DFT results

We ran r²SCAN on Ni6CrTi [P-6m2, No. 187] and found that its mean Bader charge (Ti) is 1.45 e, its mean Bader charge (Cr) is 0.87 e and its mean Bader charge (Ni) is -0.39 e. When Pd7MnCa2P3 [I-4m2, No. 119] is calculated with r²SCAN, the mean Bader charge (Ca) is 1.44 e, the mean Bader charge (Mn) is 0.94 e, the mean Bader charge (Pd) is -0.36 e and the mean Bader charge (P) is -0.43 e. We ran r²SCAN on RhUGe [Pnma, No. 62] and found that its mean Bader charge (U) is 1.48 e, its mean Bader charge (Rh) is -1.01 e and its mean Bader charge (Ge) is -0.47 e. When LaSc2Pt2 [I4/mmm] is calculated with r²SCAN, the mean Bader charge (La) is 1.46 e, the mean Bader charge (Sc) is 1.47 e and the mean Bader charge (Pt) is -2.20 e. We ran r²SCAN on Pt4Y2P3 [I-4m2, No. 119] and found that its mean Bader charge (Y) is 1.87 e, its mean Bader charge (Pt) is -0.71 e and its mean Bader charge (P) is -0.30 e. When GeSiTe3 [P-31m] is calculated with r²SCAN+rVV10, the mean Bader charge (Ge) is 0.46 e, the mean Bader charge (Si) is 0.68 e and the mean Bader charge (Te) is -0.38 e. When Pb2C2O4Cl2 [C2/m, No. 12] is calculated with r²SCAN, the mean Bader charge (Pb) is 1.47 e, the mean Bader charge (C) is 1.75 e, the mean Bader charge (O) is -1.26 e and the mean Bader charge (Cl) is -0.71 e. When InZnMg [P6_3/mmc, No. 194] is calculated with r²SCAN, the mean Bader charge (Mg) is 1.51 e, the mean Bader charge (Zn) is -0.65 e and the mean Bader charge (In) is -0.85 e. When CuIO4H [Pnma, No. 62] is calculated with r²SCAN+rVV10, the mean Bader charge (Cu) is 1.25 e, the mean Bader charge (H) is 0.63 e, the mean Bader charge (I) is 2.69 e and the mean Bader charge (O) is -1.14 e. When RuTa3 [Cmcm, No. 63] is calculated with r²SCAN, the mean Bader charge (Ta) is 0.46 e and the mean Bader charge (Ru) is -1.37 e. We ran r²SCAN+U on Ni2Te3O8 [C2/c, No. 15] and found that its mean Bader charge (Ni) is 1.38 e, its mean Bader charge (Te) is 2.36 e and its mean Bader charge (O) is -1.23 e. When In6Mg6Sr [Immm, No. 71] is calculated with r²SCAN, the mean Bader charge (Sr) is 1.33 e, the mean Bader charge (Mg) is 1.38 e and the mean Bader charge (In) is -1.60 e. We ran r²SCAN+U on BiNiRhO6 [P42nm] and found that its mean Bader charge (Bi) is 2.56 e, its mean Bader charge (Ni) is 1.44 e, its mean Bader charge (Rh) is 1.88 e and its mean Bader charge (O) is -0.98 e. We ran r²SCAN on SnAl3Ga2Sr5 [P-6m2, No. 187] and found that its mean Bader charge (Sr) is 1.26 e, its mean Bader charge (Ga) is -1.77 e, its mean Bader charge (Al) is -0.12 e and its mean Bader charge (Sn) is -2.40 e. When C4H14Li2O12P4 [C2/c, No. 15] is calculated with r²SCAN+rVV10, the mean Bader charge (Li) is 0.90 e, the mean Bader charge (H) is 0.32 e, the mean Bader charge (C) is -0.69 e, the mean Bader charge (P) is 3.67 e and the mean Bader charge (O) is -1.52 e. We ran r²SCAN+U on Fe2Ac3LiO9 [P-3m1, No. 164] and found that its mean Bader charge (Li) is 0.90 e, its mean Bader charge (Fe) is 1.91 e, its mean Bader charge (Ac) is 2.30 e and its mean Bader charge (O) is -1.29 e. We ran r²SCAN+U on TaCrLaCaO6 [Pc, No. 7] and found that its mean Bader charge (Ca) is 1.61 e, its mean Bader charge (La) is 2.14 e, its mean Bader charge (Cr) is 1.50 e, its mean Bader charge (Ta) is 2.95 e and its mean Bader charge (O) is -1.37 e. When Zn4Ag2Sr [I4/mmm, No. 139] is calculated with r²SCAN, the mean Bader charge (Sr) is 1.30 e, the mean Bader charge (Ag) is -0.35 e and the mean Bader charge (Zn) is -0.15 e. We ran r²SCAN+rVV10 on Cs3ThU3Se8 [R-3m] and found that its mean Bader charge (Cs) is 0.79 e, its mean Bader charge (Th) is 2.20 e, its mean Bader charge (U) is 1.85 e and its mean Bader charge (Se) is -1.26 e. We ran r²SCAN+U on V5CaO7 [P2_1/m, No. 11] and found that its mean Bader charge (Ca) is 1.57 e, its mean Bader charge (V) is 1.66 e and its mean Bader charge (O) is -1.41 e. When Pd3Ca3Ge [Cmcm, No. 63] is calculated with r²SCAN, the mean Bader charge (Ca) is 1.36 e, the mean Bader charge (Pd) is -1.20 e and the mean Bader charge (Ge) is -0.48 e. When Fe5Si3 [Im-3m, No. 229] is calculated with r²SCAN, the mean Bader charge (Fe) is -0.22 e and the mean Bader charge (Si) is 0.36 e. When RuNi2U [P4/mmm, No. 123] is calculated with r²SCAN, the mean Bader charge (U) is 1.15 e, the mean Bader charge (Ni) is -0.30 e and the mean Bader charge (Ru) is -0.54 e. We ran r²SCAN on Pd3Fe [R-3m, No. 166] and found that its mean Bader charge (Fe) is 0.58 e and its mean Bader charge (Pd) is -0.19 e. We ran r²SCAN on V2Ta4Ge3C3 [C2/c, No. 15] and found that its mean Bader charge (Ta) is 1.53 e, its mean Bader charge (V) is 1.25 e, its mean Bader charge (Ge) is -0.92 e and its mean Bader charge (C) is -1.95 e. We ran r²SCAN+U on Bi2Cu(SeO3)4 [P21/c] and found that its mean Bader charge (Bi) is 2.10 e, its mean Bader charge (Cu) is 1.28 e, its mean Bader charge (Se) is 2.06 e and its mean Bader charge (O) is -1.14 e. We ran r²SCAN on CoNi4Ir2 [C2/m] and found that its mean Bader charge (Co) is 0.46 e, its mean Bader charge (Ni) is 0.13 e and its mean Bader charge (Ir) is -0.49 e. We ran r²SCAN+rVV10 on Al2SrPo4 [Cccm, No. 66] and found that its mean Bader charge (Sr) is 1.49 e, its mean Bader charge (Al) is 1.77 e and its mean Bader charge (Po) is -1.26 e. We ran r²SCAN on Ca2SO6H2 [C2/c, No. 15] and found that its mean Bader charge (Ca) is 1.65 e, its mean Bader charge (H) is 0.58 e, its mean Bader charge (S) is 4.09 e and its mean Bader charge (O) is -1.43 e. We ran r²SCAN+U on V3Li2Si3O10 [C2/c, No. 15] and found that its mean Bader charge (Li) is 0.91 e, its mean Bader charge (V) is 1.55 e, its mean Bader charge (Si) is 3.30 e and its mean Bader charge (O) is -1.64 e. We ran r²SCAN on SnIn2Ca3 [Cmmm, No. 65] and found that its mean Bader charge (Ca) is 1.32 e, its mean Bader charge (In) is -1.14 e and its mean Bader charge (Sn) is -1.66 e. We ran r²SCAN on Ga4InCu3Ca2 [P-4m2, No. 115] and found that its mean Bader charge (Ca) is 1.40 e, its mean Bader charge (Cu) is -0.54 e, its mean Bader charge (In) is -0.07 e and its mean Bader charge (Ga) is -0.28 e.